{"compound": "fcc platinum", "method": "PBE", "C44 [GPa]": 63.77, "measured": "C44 = 76.5 GPa (single crystal, 300 K)"}